DFT results

Ag2CoSiTe4 (I-42m)
functional: PBEsol
net magnetic moment: 0.23 μB/atom